HSEsol gives Li$_{6}$AsSb (P$\bar{6}$m2) a calculated E$_{g}$ (direct) of 2.141 eV.
r²SCAN predicts that InBiO$_{4}$ (Cmcm) has a calculated E$_{g}$ (direct) of 0.524 eV.
HSE06+D3 predicts that GaCl2I (C2/m) has a calculated E$_{g}$ (direct) of 4.234 eV.
SCAN predicts that BaPb$_{2}$F$_{6}$ (Immm) (at 2.5 GPa) has a calculated E$_{g}$ (direct) of 5.226 eV.
r2SCAN50 gives LiCa$_{2}$SbO (P4/mmm) a calculated E$_{g}$ (direct) of 3.073 eV.
PBEsol gives caesium lithium tungstate (CsLiWO$_{4}$) (I$\bar{4}$) a calculated E$_{g}$ (direct) of 4.834 eV.
HSEsol predicts that Ga$_{5}$PAs$_{3}$Sb (Imm2) has a calculated E$_{g}$ (direct) of 1.064 eV.
DD-r2SCANH gives cadmium(II) oxide (CdO) (I4/m) a calculated E$_{g}$ (direct) of 2.191 eV. Measurements on CdO (Fm-3m) find a smallest direct gap of 2.22 eV (polycrystal, optical, degenerate n-type, annealed at 800 C, Burstein-shifted, photocurrent spectroscopy).